Computed values

According to AM05, AlIn2Zr (space group I-4m2) has a lowest zone-center optical phonon frequency (negative if imaginary) of 81.71 cm^-1.
At the DFT-LDA level, Nb2Pb (space group I4/mmm) shows a lowest zone-center optical phonon frequency (negative if imaginary) of 139.2 cm^-1.